Simulation summary

Formula & Space group & System & Theory & Remark & Result \\
\hline
Hf$_3$Si$_2$(100) surface & P4/mbm & 14.0 Å thin film & r²SCAN & - & density of states within about 0.2 eV of the Fermi level 0.721 states/eV per atom \\
beta-HgS & F-43m & (110) surface, 4.2 Å film & vdW-DF-cx & - & electron affinity 4.46 eV \\
WMoSe$_4$ & C2/m & bismuth on the molybdenum site (Bi$_{\mathrm{Mo}}$), substitution level 1/4 & GGA-PBE & doubtful: it includes the strain energy of another functional's geometry & substitution energy 5.29 eV \\
FeB-type HfSi(001) surface & - & 10.5 Å thin film & SCAN & - & work function 4.12 eV \\
Sn$_2$Si$_3$C$_4$Ge & Cm & boron on the carbon site (B$_{\mathrm{C}}$) (site 3 of 4), substitution level 1/12 & rev-vdW-DF2 & - & density of states within about 0.4 eV of the Fermi level 0.059 states/eV per atom \\
α-MgSO$_4$ & - & - & r2SCAN+D4 & - & hole mass (harmonic mean over directions) 2.585 m_e \\
In4Se3S & Cm & sheet, 1 layer & HSE06@PBE & doubtful & ionization potential 6.45 eV \\
Ba$_3$CaZr$_4$O$_{12}$ & P$\bar{4}$2m & - & r²SCAN & doubtful: the cell and its end members may not have kept one structure & energy of mixing from BaZrO3 and CaZrO3 in the I4/mcm structure 20.61 meV/atom \\
B20 CoSi & P2$_1$3 & aluminum on the silicon site (Al$_{\mathrm{Si}}$), substitution level 1/16 & GGA-PBEsol & - & substitution energy 0.33 eV \\
CdSnP$_2$ & P3m1 & - & WC & - & density of states within about 0.2 eV of the Fermi level 0.149 states/eV per atom \\
ε-Au$_3$In(100) surface & - & 7.1 Å thin film & GGA-PBEsol & - & work function 4.88 eV \\
Co2NiSi6 & I4/mmm & - & GGA-PBE & - & lattice constant a 3.799 Å; lattice constant c 16.14 Å; density 4.921 g/cm³; mean distance to the nearest neighbour 2.314 Å; shortest distance between two atoms 2.301 Å \\